First-principles data

With MS-B86bl, we obtain for Ti2ZrSe2Te4 [P3m1] (+0.8% biaxial strain in the (0001) plane) a calculated energy gap of 0.00 eV.
With GGA-PBEsol, we obtain for YAl2GaN4 [Cmmm, No. 65] a V/N of 10.2 A^3/atom.